- Mn$_{3}$Ni$_{9}$Ga$_{4}$ (P4/mmm), (001) plane strained biaxially by -1.6%: DFT-PBE average DOS within approximately ±0.4 eV of the Fermi level 0.596 states/eV per atom, spin polarization near E$_{F}$ -17.10 %, largest local magnetic moment (spin contribution) 3.344 μB, ΔE vs. the undeformed cell 2.736 meV per atom, mean biaxial stress (tension positive) -2.202 GPa
- CuV$_{2}$Se$_{4}$ (Fd-3m): DFT-PBE average DOS within approximately ±0.4 eV of the Fermi level 0.766 states/eV per atom, spin polarization near E$_{F}$ 85.97 %, largest local magnetic moment (spin contribution) 1.593 μB
- Pb$_{3}$Ge$_{7}$C$_{2}$ (Cm), keeping the Sn$_{3}$Ge$_{7}$C$_{2}$ lattice: DFT-PBEsol average DOS within approximately ±0.4 eV of the Fermi level 0.281 states/eV per atom
- pyrite-type copper disulfide, Pa-3 symmetry before optimization: PBE+D3(BJ) average DOS within approximately ±0.4 eV of the Fermi level 0.472 states/eV per atom, total energy with respect to the Pnnm structure -1.87 meV per atom
- IrAl$_{5}$ (R-3c), (0001) plane strained biaxially by +1.6%: revPBE average DOS within approximately ±0.4 eV of the Fermi level 0.454 states/eV per atom, ΔE vs. the undeformed cell 5.025 meV per atom, mean biaxial stress (tension positive) 3.090 GPa
- Fe2GeSi (P-6m2): DFT-PBEsol average DOS within approximately ±0.4 eV of the Fermi level 0.788 states/eV per atom, spin polarization near E$_{F}$ -58.66 %, largest local magnetic moment (spin contribution) 1.185 μB
- Pt$_{2}$NiCu$_{9}$ (P4/mmm): LAK (remark: doubtful) average DOS within approximately ±0.4 eV of the Fermi level 0.426 states/eV per atom
- TaW$_{3}$Se$_{5}$Te$_{3}$ (Pm): DFT (LDA) (remark: doubtful: the average over energy may be far from the value at the Fermi level itself, and can even change the other way) average DOS within approximately ±0.4 eV of the Fermi level 0.294 states/eV per atom
- pyrite-type palladium diselenide: AM05 average DOS within approximately ±0.4 eV of the Fermi level 0.561 states/eV per atom
- ordered VTa$_{0.5}$Nb$_{0.5}$O$_{4}$ (C2/m), (100) plane strained biaxially by -3%: DFT (LDA) average DOS within approximately ±0.4 eV of the Fermi level 0.559 states/eV per atom, spin polarization near E$_{F}$ 53.15 %, largest local magnetic moment (spin contribution) 1.282 μB, ΔE vs. the undeformed cell 14.70 meV per atom, mean biaxial stress (tension positive) -7.175 GPa
- La4Ni3O8 (I4/mmm), -1% biaxial strain in the (001) plane: DFT-PBE (remark: doubtful) average DOS within approximately ±0.4 eV of the Fermi level 0.231 states/eV per atom
- HfNbCo$_{2}$Si$_{2}$ (Pmc2$_{1}$): DFT-PBE average DOS within approximately ±0.4 eV of the Fermi level 0.625 states/eV per atom